## beta-lead dioxide, (100)-plane biaxial strain: -2.4%
DFT (r2SCAN) results
energy relative to the unstrained cell: 7.203 meV/atom
mean in-plane stress, positive in tension: -3.462 GPa

## Pb3CdSSe3 in Imm2, (001) in-plane biaxial strain of +1%, no out-of-plane cell relaxation
rVV10 results
energy relative to the unstrained cell: 2.263 meV/atom
mean in-plane stress, positive in tension: 1.253 GPa

## Ag2CdSiSe4 in I-42m, uniaxial strain ∥ [001]: +0.5%
rMS-RPBEl results
energy relative to the unstrained cell: 0.044 meV/atom
uniaxial stress, positive in tension: 0.149 GPa

## Cd4Hg2S4TeSe in P1, (001)-plane biaxial strain: +3%
MACE-MPA-0 (machine-learned potential) results
energy relative to the unstrained cell: 10.90 meV/atom
mean in-plane stress, positive in tension: 2.023 GPa

## niobium nitride (NbN) in I41md, (001)-plane biaxial strain: +1.2%
DFT (PBEsol) results
energy relative to the unstrained cell: 7.410 meV/atom
mean in-plane stress, positive in tension: 9.327 GPa

## SrAl2Te4 in P4/nbm, (110)-plane biaxial strain: -1%
DFT (PBEsol) results
energy relative to the unstrained cell: 1.357 meV/atom
mean in-plane stress, positive in tension: -0.692 GPa

## Ca3PBr3 in Pm-3m, -1.5% strain along the [001] axis, no transverse cell relaxation
PET-OMat-S (machine-learned potential) results
energy relative to the unstrained cell: 1.859 meV/atom
uniaxial stress, positive in tension: -1.396 GPa

## zinc-blende CdTe in F-43m, +4.5% uniaxial strain along [110]
DFT-LDA results
energy relative to the unstrained cell: 8.530 meV/atom
uniaxial stress, positive in tension: 1.796 GPa

## ordered ZnS0.25Se0.75 in Cm, (001)-plane biaxial strain: -0.5%
Stillinger-Weber (force field) results
energy relative to the unstrained cell: 0.391 meV/atom
mean in-plane stress, positive in tension: -0.563 GPa

## AgInTe2O8 in C2/m, (001) in-plane biaxial strain of +3%, no out-of-plane cell relaxation
PET-MAD-S 1.6 (machine-learned potential) results
remark: doubtful: it relaxed to a cell whose proportions differ from the given one's by over 8%
energy relative to the unstrained cell: 10.99 meV/atom
mean in-plane stress, positive in tension: 3.506 GPa

## ScInAl2N4 in P-4m2, (001)-plane biaxial strain: +1.6%
PET-OMat-S (machine-learned potential) results
energy relative to the unstrained cell: 3.798 meV/atom
mean in-plane stress, positive in tension: 2.976 GPa

## Sr2HfS4 in Pbam, +1% uniaxial strain along [010]
DFT (r2SCAN) results
energy relative to the unstrained cell: 0.371 meV/atom
uniaxial stress, positive in tension: 0.467 GPa

## CdHg5S4Te2 in P3m1, +2% uniaxial strain along [11-20]
Stillinger-Weber (force field) results
energy relative to the unstrained cell: 1.712 meV/atom
uniaxial stress, positive in tension: 1.002 GPa

## barium zirconate (BaZrO3) in I4/mcm, (001)-plane biaxial strain: +1.5%
rVV10 results
remark: doubtful
energy relative to the unstrained cell: 6.042 meV/atom
mean in-plane stress, positive in tension: 4.395 GPa

## LiMgH3 in R3c, +0.75% shear deformation between [11-20] and [1-100]
DFT-LDA results
energy relative to the unstrained cell: 0.056 meV/atom
shear stress: 0.263 GPa

## Cu2Sc2STe3 in C2, (100) in-plane biaxial strain of +1.5%, no out-of-plane cell relaxation
r2SCAN+D3(BJ) results
energy relative to the unstrained cell: 4.081 meV/atom
mean in-plane stress, positive in tension: 1.838 GPa